Simulation summary

Calculations on Sn on the Ti site at the (011) twin boundary in C54 TiSi2 (most stable site, one solute atom per 1.13 nm², with a the shortest axis and c the longest) with DFT (r2SCAN) yield a distance from the Sn solute to the nearest Si atom of 2.79 angstrom, a distance from the Sn solute to the nearest Ti atom of 2.94 angstrom, a Bader charge of the Sn solute of 0.29 e and an atomic volume of the Sn solute (Voronoi) of 17.8 Å3.